First-principles data

r2SCAN with a full core hole predicts that an O atom (neighbours Zn at 1.95 Å (which has 4 O), In at 2.10 Å (5 O), In at 2.20 Å (5 O), In at 2.37 Å (6 O); 1.8 Å from the defect) at an O vacancy (charge +2; the missing O was bonded to 2 In and 2 Zn; nearest metals Zn at 1.8 Å, Zn at 2.0 Å, In at 2.4 Å, In at 2.4 Å and Ga at 3.1 Å) in a-InGaZnO (In:Ga:Zn = 5:1:3) (smeared by 1 eV, energy axis anchored to the peak position measured for ZnO) (remark: not checked against measurements; a learned potential made the glass; includes a lasting rearrangement of the glass) has an oxygen K-edge photoabsorption cross section at peak 1 of 3 of 0.97 Mb, a X-ray absorption cross-section σ at the 2nd of 3 O K-edge peaks of 0.89 Mb and a peak absorption cross section σ_peak at the oxygen K edge (3rd peak out of 3) of 0.43 Mb.

ωB97M-V//ωB97X-D3(BJ) predicts that the gas-phase dissociative ionization e⁻ + La(SiMe3)Cl2 → La(SiMe3)Cl + Cl⁺ + 2 e⁻ (remark: not checked against measurements) has a thermochemical threshold at 0 K of 18.63 eV.